crystal  space group  system  functional  remark  result
L21 Co₂CrGa  -  -  r2SCAN meta-GGA  -  density of states within about 0.2 eV of the Fermi level 0.611 states/eV per atom; mean Fermi velocity 2.254 10⁵ m/s; spin polarisation near the Fermi level 67.20 %; shear modulus (Hill average) 93.84 GPa; Young's modulus (Hill average) 245.8 GPa; elastic constant C11 270.3 GPa
Mn2ZnAl  P4/mmm  +1.5% shear strain between [110] and [001]  DFT-LDA  -  density of states within about 0.2 eV of the Fermi level 0.745 states/eV per atom; mean Fermi velocity 3.520 10⁵ m/s; spin polarisation near the Fermi level -36.17 %; largest spin moment on one atom 2.343 μB
TaMnNiAl  F-43m  -  WC  -  density of states within about 0.2 eV of the Fermi level 0.747 states/eV per atom; mean Fermi velocity 2.984 10⁵ m/s
BiPd  P63/mmc  +2.4% uniaxial strain along [1-100], other dimensions held  RPBE  -  density of states within about 0.2 eV of the Fermi level 0.499 states/eV per atom; mean Fermi velocity 8.312 10⁵ m/s
PtSn  Pm-3m  on the lattice of CoSn  r2SCAN meta-GGA  -  density of states within about 0.2 eV of the Fermi level 0.285 states/eV per atom; mean Fermi velocity 10.52 10⁵ m/s; shear modulus (Hill average) 24.43 GPa; Young's modulus (Hill average) 71.64 GPa; elastic constant C11 356.7 GPa; elastic constant C12 350.1 GPa
ε-FeSi-type nickel monosilicide  -  -3% axial strain in the [111] direction  DFT-LDA  doubtful: the k-mesh, or the interpolation on it, may be too coarse  density of states within about 0.2 eV of the Fermi level 0.340 states/eV per atom
bcc metallic silver  -  -  SCAN  -  density of states within about 0.2 eV of the Fermi level 0.271 states/eV per atom; mean Fermi velocity 14.34 10⁵ m/s; elastic constant C11 127.5 GPa; elastic constant C12 142.1 GPa; elastic constant C44 76.79 GPa
orthorhombic N₄TaV₃  Pmm2  -  DFT (PBEsol)  -  density of states within about 0.2 eV of the Fermi level 0.126 states/eV per atom
tetragonal Al₄CuNiW₂  P4/mmm  +1.6% biaxial strain parallel to (001), zero out-of-plane strain  WC  -  density of states within about 0.2 eV of the Fermi level 0.778 states/eV per atom
rock-salt hafnium(III) nitride  Fm3̄m  P = 8 GPa  MS2  -  density of states within about 0.2 eV of the Fermi level 0.287 states/eV per atom; mean Fermi velocity 11.41 10⁵ m/s
Bi2MnFeO6  R3  -3% biaxial strain in the (0001) plane  DFT-LDA  -  density of states within about 0.2 eV of the Fermi level 0.343 states/eV per atom; spin polarisation near the Fermi level -99.22 %; largest spin moment on one atom 3.451 μB
monoclinic Se₂Te₂Zr₅  C2/m  (100)-plane biaxial strain: +2%  DFT (PBE)  -  density of states within about 0.2 eV of the Fermi level 0.619 states/eV per atom; energy relative to the unstrained cell 6.063 meV/atom; mean in-plane stress, positive in tension 1.986 GPa
orthorhombic Ag₂AuBi₂  Cmce  -  DFT (PBEsol)  -  density of states within about 0.2 eV of the Fermi level 0.417 states/eV per atom
NaCl-type cerium monosulfide  -  -  r2SCAN meta-GGA  doubtful  density of states within about 0.2 eV of the Fermi level 1.828 states/eV per atom
ZrTa3Si4  Pmm2  -  DFT (PBE)  -  density of states within about 0.2 eV of the Fermi level 0.469 states/eV per atom
beta-AuTi₃  Pm3̄n  (001)-plane biaxial strain: +0.8%  r2SCAN meta-GGA  -  density of states within about 0.2 eV of the Fermi level 0.914 states/eV per atom; energy relative to the unstrained cell 1.471 meV/atom; mean in-plane stress, positive in tension 2.264 GPa
orthorhombic Al₃MoNiPt  Amm2  -  DFT-LDA  -  density of states within about 0.2 eV of the Fermi level 0.652 states/eV per atom
rhombohedral ordered Hf₁.₅Ti₁.₅N₂  R32  P = 4 GPa  DFT (PBEsol)  -  density of states within about 0.2 eV of the Fermi level 0.398 states/eV per atom
MgY2NiAg  Cmmm  +3% biaxial strain in the (100) plane  BLYP  doubtful  density of states within about 0.2 eV of the Fermi level 0.830 states/eV per atom
orthorhombic AlFePtRh  Pmmm  +3% axial strain in the [010] direction  DFT (PBEsol)  -  density of states within about 0.2 eV of the Fermi level 0.824 states/eV per atom; mean Fermi velocity 2.798 10⁵ m/s; spin polarisation near the Fermi level -75.46 %; largest spin moment on one atom 3.000 μB; energy relative to the unstrained cell 6.387 meV/atom; uniaxial stress, positive in tension 5.303 GPa
antiperovskite CInTi₃  -  -  r2SCAN meta-GGA  -  density of states within about 0.2 eV of the Fermi level 0.611 states/eV per atom
tetragonal CHf₂N  P4/mmm  (100)-plane biaxial strain: +3%  optB88-vdW  -  density of states within about 0.2 eV of the Fermi level 0.241 states/eV per atom; mean Fermi velocity 8.468 10⁵ m/s
Co2NiGe6  P-3m1  at 9 GPa  DFT-LDA  -  density of states within about 0.2 eV of the Fermi level 0.262 states/eV per atom
orthorhombic N₃Nb₂Ti  Immm  -1% axial strain in the [001] direction  DFT (PBE)  -  density of states within about 0.2 eV of the Fermi level 0.457 states/eV per atom; energy relative to the unstrained cell 1.126 meV/atom; uniaxial stress, positive in tension -3.307 GPa
ZrN  P63/mmc  -  r2SCAN meta-GGA  -  density of states within about 0.2 eV of the Fermi level 0.253 states/eV per atom
rhombohedral ordered PbSi₁.₅Ge₁.₅C  R3m  fixed Sn₂Si₃C₂Ge₃ cell  DFT-LDA  -  density of states within about 0.2 eV of the Fermi level 0.195 states/eV per atom
WVS4  P-6m2  -  PBE+D3(BJ)  -  density of states within about 0.2 eV of the Fermi level 0.294 states/eV per atom; spin polarisation near the Fermi level -38.81 %; largest spin moment on one atom 0.685 μB
tetragonal Ba₂NbO₆Ru  P4/mmm  +3% biaxial strain parallel to (110), zero out-of-plane strain  vdW-DF2  -  density of states within about 0.2 eV of the Fermi level 0.301 states/eV per atom; spin polarisation near the Fermi level -39.08 %; largest spin moment on one atom 0.921 μB; energy relative to the unstrained cell 24.53 meV/atom; mean in-plane stress, positive in tension 8.253 GPa
orthorhombic ordered PtGe₀.₅Si₀.₅  Pmc2₁  applied [001]–[100] shear of +2.25%  DFT (PBE)  -  density of states within about 0.2 eV of the Fermi level 0.232 states/eV per atom
Mn2CoNi  P4/mmm  -  r2SCAN meta-GGA  -  density of states within about 0.2 eV of the Fermi level 0.412 states/eV per atom; spin polarisation near the Fermi level 61.22 %; largest spin moment on one atom 3.482 μB
tetragonal ordered CdSe₀.₂Te₀.₈  I4/mmm  -  DFT-LDA  -  density of states within about 0.2 eV of the Fermi level 0.438 states/eV per atom
tetragonal GeIrRuSi  P4mm  -  revTPSS  -  density of states within about 0.2 eV of the Fermi level 0.485 states/eV per atom; mean Fermi velocity 4.828 10⁵ m/s